First-principles data

Task: estimate the DFT-PBEsol result for InB₃SbAs₃ in P1, #1.
Answer: lowest zone-center optical phonon frequency (negative if imaginary) 41.43 cm⁻¹

Task: estimate the PET-MAD-S 1.6 (machine-learned potential) result for LaGaSbBi in C222₁, #20.
Answer: lowest zone-center optical phonon frequency (negative if imaginary) 29.14 cm⁻¹

Q: What does DFT-PBEsol give for MnFe2Pt9 in P4/mmm (remark: not the ground state)?
A: The lowest zone-center optical phonon frequency (negative if imaginary) is 65.13 cm⁻¹.

Q: What does MACE-MPA-0 (machine-learned potential) give for NbCo₂Pb in Fm-3m, #225?
A: The lowest zone-center optical phonon frequency (negative if imaginary) is 111.5 cm⁻¹.